Computed values

HSE gives a •Si≡O_3 centre near the Si(001)/SiO<sub>2</sub> interface (model 4) (3.8 Å into the amorphous SiO2 from interface 1, total charge 0, reaction: Si• + H2 → Si-H + H) (remark: one path at one site in one model; this method missed its lab check) an E<sub>TS</sub> − E<sub>IS</sub> of 0.41 eV, an activation energy for the reverse reaction, E<sub>a</sub>,r of 0.16 eV and a ΔE<sub>rxn</sub> of 0.24 eV.

transition-state theory on ωB97M-V//PBE0-D3(BJ) gives the gas-phase reaction Al(OMe)3 → AlH(OMe)2 + HCHO (remark: not checked against measurements; the saddle lies below the separated products) a log10 of the high-pressure-limit unimolecular rate constant k∞ in s⁻¹ at 200 °C of -8.3, a log10 of the high-pressure-limit unimolecular rate constant k∞ in s⁻¹ at 300 °C of -4.4 and a log10 of the high-pressure-limit unimolecular rate constant k∞ in s⁻¹ at 400 °C of -1.7.

PBE0-D3(BJ)//ωB97X-D3(BJ) predicts that the gas-phase dissociative electron attachment e⁻ + MeC≡CMe → CH3CCCH2⁻ + H (parent molecule: 2-butyne) (remark: not checked against measurements) has a reaction threshold energy from thermochemistry at 0 K of 3.08 eV.

rev-vdW-DF2//r2SCAN+rVV10 predicts that the reaction Ru(tmm)(CO)3 → Ru(tmm)(CO)2* + CO (Ru(tmm)(CO)3 = tricarbonyl(trimethylenemethane)ruthenium) at a full inhibitor layer of (dimethylamino)trimethylsilane (bound by SiMe3(NMe2) + H* → SiC3H9* + C2H7N; 2.5 per nm²), less one molecule per cell, on disordered RuO<sub>2</sub> on Ru(0001) with an OH density of 3.8 nm⁻² (ruthenium native-oxide model) (lateral cell area: 1.57 nm²) (remark: not checked against measurements; from a constrained structure, not a true saddle; its electronic state is in doubt; one patch of a glass that a learned potential made; the true top may be higher) has a saddle-point energy relative to the isolated reactants of 0.89 eV, an activation energy from the adsorbed state of 1.07 eV and a TS energy on the inhibited surface relative to that on the uninhibited surface, each at its best site of 0.30 eV.

harmonic transition-state theory on optB88-vdW//rev-vdW-DF2 predicts that the reaction cyclo[C(C(CH3)2)CH(O)CHC(CH2)CHCH]* + O* → cyclo[C(C(CH2)(CH3))CH(O)CHC(CH2)CHCH]* + OH* on Ru(0001) (remark: the same calculation in rev-vdW-DF2 missed its lab check on barriers) has a log10 of the forward rate constant in site⁻¹ s⁻¹ at 200 °C and unit coverages of 2.7, a log10 of the forward rate constant in site⁻¹ s⁻¹ at 300 °C and unit coverages of 4.5, a log10 of the forward rate constant in site⁻¹ s⁻¹ at 400 °C and unit coverages of 5.8 and a log10 of the reverse rate coefficient in s⁻¹ per surface site at 300 °C, for unit coverages of the reacting species of 4.6.

r2SCAN ΔSCF on r2SCAN+rVV10 geometries gives a surface Ti atom (bonded to 5 N, and to O of the adsorbate; 0.1 Å below the adsorbate-free surface's top heavy atom; one of 2 alike) beside intact adsorbed CF3COOH on bare (100) face of TiN (adsorbed at a surface density of 0.86 × 10¹⁴ per cm²) (remark: its lab check passed, but had no case like this; its calibration, in a metal, may not carry over; at best metastable, as a reacted form is lower) a Ti 2p3/2 BE (vs. E<sub>F</sub>, one-point calibration to experiment) of 454.80 eV.

scalar-relativistic r2SCAN predicts that the titanium–tin neutral-atom pair in isolation (Ti → Sn (at rest), vs. E<sub>lab</sub>, classical scattering on the repulsive part of V(r), lowest state found) (remark: not checked against measurements) has a S<sub>n</sub>(E = 140 eV) of 263 eV Å², a S<sub>n</sub>(E = 421 eV) of 475 eV Å², a S<sub>n</sub>(E = 1403 eV) of 822 eV Å² and a S<sub>n</sub>(E = 4210 eV) of 1270 eV Å².

ωB97X-D3(BJ) predicts that gaseous C3F3⁺ (singlet, cation of: trifluoropropargyl radical) has a ZPE of 0.665 eV, a lowest harmonic vibrational frequency of 99 cm^-1 and a largest harmonic wavenumber of 2424 cm^-1.